RPBE on rescaled r2SCAN geometries run on diplatinum silicide (space group I4/mmm, No. 139), self-supporting film (orientation (112), thickness 0.2 nm), 1 atom thick, at 300 K, current in the [111̄] direction (remark: not checked against measurements) finished: ballistic Landauer conductance per unit width at μ − E_F = -0.2 eV = 2.57 G₀/nm, ballistic Landauer conductance per unit width at μ − E_F = -0.1 eV = 2.55 G₀/nm, ballistic Landauer conductance per unit width at μ − E_F = +0.1 eV = 2.94 G₀/nm, ballistic Landauer conductance per unit width at μ − E_F = +0.2 eV = 3.12 G₀/nm
r²SCAN run on tantalum nitride (space group P6̄m2, No. 187), self-supporting film (orientation (0001), thickness 1.3 nm), 9 atomic layers, Ta-terminated on both sides, ordered O adlayer of 6.7 atoms/nm² on the top surface, T = 300 K, transport along [112̄0] (remark: not checked against measurements; a slightly lower magnetic state may exist) finished: ballistic Landauer conductance per unit width at μ − E_F = -0.2 eV = 9.16 G₀/nm, ballistic Landauer conductance per unit width at μ − E_F = -0.1 eV = 8.97 G₀/nm, ballistic Landauer conductance per unit width at μ − E_F = +0.1 eV = 6.76 G₀/nm, ballistic Landauer conductance per unit width at μ − E_F = +0.2 eV = 5.58 G₀/nm
r²SCAN run on Cu₃Al (space group Pmmn, No. 59), self-supporting film (orientation (100), thickness 1.47 nm), with a the shorter of a and b, 7 atomic layers, 300 K, current flowing along [001] (remark: not checked against measurements) finished: ballistic conductance per unit width = 16.6 G₀/nm, area-specific ballistic conductance G_bal/A = 0.876 ×10¹⁵ S/m², bulk-normalized ballistic conductance per area = 0.928, ratio of electrical conductivity to that of the bulk for a common constant relaxation time = 0.850
PBEsol on rescaled r2SCAN geometries run on CoSi (space group P213), free-standing 0.76 nm thick (111) film, 12 atomic layers, unlike faces with the top one Co-terminated and cut 0.71 Å above the next Si layer, with 3 F atoms/nm² adsorbed in an ordered layer on the top face, 300 K, current along [1-21] (remark: not checked against measurements; functionals differ widely on its moments) finished: ballistic conductance per unit width = 2.75 G₀/nm, area-specific ballistic conductance G_bal/A = 0.280 ×10¹⁵ S/m², bulk-normalized ballistic conductance per area = 3.65, ratio of electrical conductivity to that of the bulk for a common constant relaxation time = 2.53, percentage of ballistic conductance carried by majority-spin electrons = 43 %, ballistic conductance normalized to the clean-film value in the same crystallographic direction = 0.985
PBEsol on rescaled r2SCAN geometries run on ditantalum silicide (space group I4/mcm, No. 140), self-supporting film (orientation (110), thickness 0.73 nm), slab of 7 atomic planes cleaved to leave Ta 0.75 Å above the underlying Si plane on each face, conduction along [11̄1̄] at 300 K (remark: not checked against measurements) finished: ballistic conductance per unit width = 5.29 G₀/nm, area-specific ballistic conductance G_bal/A = 0.566 ×10¹⁵ S/m², bulk-normalized ballistic conductance per area = 1.28, ratio of electrical conductivity to that of the bulk for a common constant relaxation time = 1.36
RPBE on rescaled r2SCAN geometries run on ScAl (space group Pm3̄m, No. 221), self-supporting film (orientation (110), thickness 1.19 nm), 5-monolayer film, J ∥ [11̄0], 300 K (remark: not checked against measurements) finished: ballistic conductance per unit width = 5.59 G₀/nm, area-specific ballistic conductance G_bal/A = 0.359 ×10¹⁵ S/m², bulk-normalized ballistic conductance per area = 0.925, ratio of electrical conductivity to that of the bulk for a common constant relaxation time = 0.676
r²SCAN run on titanium disilicide (space group Fddd, No. 70), self-supporting film (orientation (001), thickness 2.98 nm), a < b < c setting, 14 atomic layers thick, ordered F adlayer on the top surface at 5.1 atoms/nm², T = 300 K, transport along [11̄0] (remark: not checked against measurements) finished: ballistic Landauer conductance per unit width at μ − E_F = -0.2 eV = 19.9 G₀/nm, ballistic Landauer conductance per unit width at μ − E_F = -0.1 eV = 19.3 G₀/nm, ballistic Landauer conductance per unit width at μ − E_F = +0.1 eV = 16.5 G₀/nm, ballistic Landauer conductance per unit width at μ − E_F = +0.2 eV = 16.7 G₀/nm
PBEsol + non-self-consistent spin-orbit coupling on rescaled r2SCAN geometries run on Re (space group P63/mmc), free-standing 3.11 nm thick (10-10) film, 26 atomic layers, both faces Re-terminated and cut 0.80 Å above the next layer, 300 K, current along [0001] (remark: not checked against measurements) finished: ballistic conductance per unit width = 31.9 G₀/nm, area-specific ballistic conductance G_bal/A = 0.800 ×10¹⁵ S/m², bulk-normalized ballistic conductance per area = 0.804, ratio of electrical conductivity to that of the bulk for a common constant relaxation time = 0.548